Computed values

Task: estimate the r²SCAN+rVV10 result for layered hexagonal (held flat) ZnO with Ca on 8.33% of the cation sites (clamped to the wurtzite phase's (0001) plane at -2% biaxial strain, one quasi-random Zn44Ca4O48 cell).
Answer: volume/cation 23.65 Å³, lattice parameter ratio c/a 1.658 and (σ$_{xx}$ + σ$_{yy}$)/2 with z along the plane normal, tensile positive -14.3 GPa

Task: estimate the PBEsol ΔSCF on HSE06 geometries result for an O atom (bonded to 3 Al at 1.78 to 1.89 Å; 3.2 Å from the defect's centre; 2.8 Å into the amorphous Al2O3 from the interface at the Si face (0001) of 4H-SiC) at an O vacancy (charge 0; 2.9 Å into the amorphous Al2O3 from the interface at the Si face (0001) of 4H-SiC) in a stack of Al$_2$O$_3$ film on (0001)-oriented 4H-SiC (remark: atoms' shifts narrowly missed their lab check; one small model of the interface).
Answer: O 1s core-level shift relative to the same atom in the defect-free structure 0.21 eV, O 1s binding-energy shift excluding final-state screening, vs. the same atom with no defect 0.21 eV and O 1s chemical shift due to final-state effects, relative to the same atom in the defect-free system 0.00 eV

Task: estimate the r²SCAN+rVV10 result for the etch step (*Ge)2(*GeF)GeF + MeOH(g) → (*Ge)2(*GeF)Ge(OCH3) + HF(g) (MeOH replacing F) on Ge(100)-(2×1):F with one F per dimer atom (supercell cross-section 1.28 nm²) (remark: not checked against measurements).
Answer: E$_{ads}$ of the reactant (negative if bound) -0.80 eV, reaction energy ΔE$_r$ (free reactants → free products) -0.02 eV, reaction energy before product desorption (relative to isolated reactants) -0.72 eV and E$_{des}$ of the gaseous product 0.70 eV

Q: What does PBEsol on HSE06 geometries give for Ir at the Hf position in monoclinic hafnia (charge +2, spin 3/2, about C1 symmetry, nucleus: Hf with 7 O at 2.02 to 2.40 Å, 3.39 Å from the atom with the most spin) (remark: hardly checked against measurements for such a metal; the ground state is unsure; the isotropic part lacks core polarization)?
A: The A$_{iso}$(¹⁷⁷Hf) is 5.97 MHz and the ¹⁷⁷Hf anisotropic hyperfine parameter b (A∥ = a + 2b) is 0.73 MHz.

Q: What does r²SCAN+rVV10//rev-vdW-DF2 give for the reaction IrCl(CO)3* → IrCl(CO)2* + CO* on Si-terminated IrSi(011) (axes b < a < c) precovered with 7.6 Si per nm² (cell cross-section 1.57 nm^2) (remark: the same calculation in rev-vdW-DF2 missed its lab check on clean surfaces' barriers; only an estimate, as no saddle converged)?
A: The saddle-point energy with respect to the gaseous reactant is -2.63 eV and the transition-state energy relative to that on the clean surface, both referenced to the gas phase is 0.79 eV.

Task: estimate the HSE06 on r²SCAN geometries result for an O atom (bonded to 4 In; 2.66 Å from the defect) at interstitial H (charge +1; as a hydroxyl; nearest metals In at 2.5 Å, In at 2.6 Å, In at 2.7 Å, In at 2.8 Å and In at 2.9 Å) in amorphous-phase In$_2$O$_3$ (remark: such values missed their lab check; a learned potential made the glass).
Answer: ¹⁷O quadrupolar coupling constant C_Q 2.37 MHz

Task: estimate the r²SCAN+rVV10 result for a shorted metal-ferroelectric-metal structure of Pca2_1 Hf$_{0.5}$Zr$_{0.5}$O$_2$(001) with Ti-terminated TiN(111) as top and bottom electrodes (8 cation planes thick, ordered alloy, rock-salt TiN strained to fit the film, single domain, polarization counted from cubic fluorite, with Sn in place of all the outermost cations at its top interface) (remark: not checked against measurements; an interface reacted).
Answer: difference in average electron barrier height of the two interfaces (polarization up minus down) -0.22 eV, excess energy of the P↑ state over the P↓ state -1.11 J m⁻² and top-electrode bias that makes the up and down polarization states degenerate, to first order 1.29 V

Task: estimate the RPBE result for an isolated Cl adatom on Os(0001) (remark: the same calculation in r2SCAN+rVV10 missed its lab check on barriers).
Answer: lowest hopping diffusion barrier 0.153 eV

Q: What does DFT-HSE06 give for Pd on Al's site in InAl3P4 (space group P-43m) (an ordered alloy, with the pure elements as reservoirs) (remark: a hybrid suits this metal reservoir poorly; not checked against measurements)?
A: The formation energy ΔE$_f$ with the Fermi level at the center of the bandgap is 2.47 eV, the q minimizing the formation energy E$_f$(q) at E$_F$ = E$_g$/2 above the VBM is -1 e, the defect formation energy ΔH$_D$,q (q = +1, E$_F$ = E$_V$) is 2.12 eV, the defect formation energy ΔH$_D$,q (q = 0, E$_F$ = E$_V$) is 2.64 eV, the defect formation energy ΔH$_D$,q (q = -1, E$_F$ = E$_V$) is 3.67 eV and the defect formation energy ΔH$_D$,q (q = -2, E$_F$ = E$_V$) is 5.50 eV.

Task: estimate the r²SCAN+rVV10 with PBEsol's Born charges and ε∞ result for (Ca, Hf) co-substituted perovskite SrTiO$_3$ (1 Ca on Sr sites and 1 Hf on Ti sites per 8 formula units) (one SQS supercell relaxed to zero stress, P1 symmetry, a$_{pc}$ ≤ b$_{pc}$ ≤ c$_{pc}$, monodomain, fixed-strain response at T = 0 K) (remark: this method missed its lab check; the perovskite cell's tilts and polarity may come from its cation order; seems to include a switch that may be irreversible; the cell is polar, so this may be a frozen ferroelectric's response; omits the quantum motion that keeps real SrTiO3 non-polar).
Answer: secant permittivity along b between ±1 MV/cm 192, induced polarization along b at 1 MV/cm (stiffer sense) 8.34 μC cm⁻², dielectric energy density at 1 MV/cm applied in the less easily polarised sense of the b axis 3.57 J/cm³, field-induced polarization at 1 MV/cm along b in the softer sense 25.55 μC cm⁻² and energy storage density at 1 MV/cm along b, in the softer direction 6.18 J/cm³

Q: What does r²SCAN+rVV10//rev-vdW-DF2 give for the reaction Pt(CH3)3(Cp)* → Pt(CH2)(CH3)2(Cp)* + H* on Si-terminated PtSi(011) (axes b < a < c) precovered with 15.8 Si per nm² (cell cross-section 1.58 nm^2) (remark: the same calculation in rev-vdW-DF2 missed its lab check on clean surfaces' barriers; the search may have missed a lower arrangement of the layer; it binds differently on the clean surface)?
A: The transition-state energy relative to that on the clean surface, both referenced to the gas phase is 1.18 eV.

Task: estimate the PBEsol ΔSCF on r²SCAN+rVV10 geometries result for an F atom (bonded to Cl, and to Ti of the surface; one of 2 alike) of intact adsorbed ClF3 on bare anatase TiO2(101) (coverage 0.86 per nm²) (remark: not checked against measurements; at best metastable, as a reacted form is lower; less sure, as electrons probably drifted into a level that the hole pulls down).
Answer: F 1s chemical shift referenced to F bonded to Cl in gas-phase ClF$_3$ (F–Cl 1.71 Å) -1.96 eV

Task: estimate the rev-vdW-DF2 on r²SCAN+rVV10 geometries result for the reaction Si-O + HBr → Si-Br + H-O of one molecule with one Si-O bond in a-SiOₓ (x = 1.75, Si$_{40}$O$_{70}$ model) (for one 1.63 Å bond between the attacked Si (bound to 3 O, 1 Si) and the leaving O (bound to 2 Si, bond angle 129°), selected for a low-energy transition state) (remark: barely checked against measurements; the glass is a bond-switching model; probably about 0.2 eV too low, to judge by coupled cluster on molecules; the highest of 2 saddles).
Answer: energy of the activated complex relative to the free gas and the bare glass 0.66 eV and activation barrier ΔE‡ referenced to the molecule's most stable precursor state at the bond 1.02 eV

Q: What does DD-PBE0 on HSE06 geometries give for Si at the B position adjacent to Mg at the B position in h-boron nitride (space group No. 194) (at the measured lattice, charge +1, spin 1/2, about C1 symmetry, nucleus: B with 3 N at 1.44 to 1.45 Å, 1.44 Å from the atom with the most spin)?
A: The a$_{iso}$(¹¹B) is -16.1 MHz, the dipolar hyperfine coupling T of ¹¹B (A∥ = a$_{iso}$ + 2T) is 5.13 MHz, the C$_Q$(¹¹B) is 3.67 MHz and the site spin magnetisation (Voronoi-cell integration) is 0.006 electrons.

Q: What does r²SCAN+rVV10 give for the reaction O-AlH2(NMe3)* + NH3 → O-AlH(NH2)(NMe3)* + H2 (co-reactant's ligand exchange; following O-H* + AlH3(NMe3) → O-AlH2(NMe3)* + H2; the grafted Al is bonded to one O of the surface) on α-cristobalite SiO$_2$(101) with a single-silanol surface concentration of 4.9 × 10¹⁴ cm⁻² (slab area 1.63 nm² per cell) (remark: charges from the smooth valence density)?
A: The transition-state Bader charge of the reacting oxygen atom is -1.47 e, the transition-state Bader charge of the reacting aluminum atom is 2.38 e and the transition-state Bader charge of the reacting nitrogen atom is -1.49 e.

Q: What does optB88-vdW//rev-vdW-DF2 give for the reaction RuCl2(CO)3* → RuCl(CO)3* + Cl* on Ru/Si-terminated CsCl-type RuSi(110) precovered with 10.3 H per nm² (0.97 nm² cell) (remark: the same calculation in rev-vdW-DF2 missed its lab check on clean surfaces' barriers)?
A: The forward barrier E$_a$,fwd, referenced to the adsorbed reactant is 0.35 eV, the saddle-point energy with respect to the gaseous reactant is -1.56 eV and the transition-state energy relative to that on the clean surface, both referenced to the gas phase is 1.25 eV.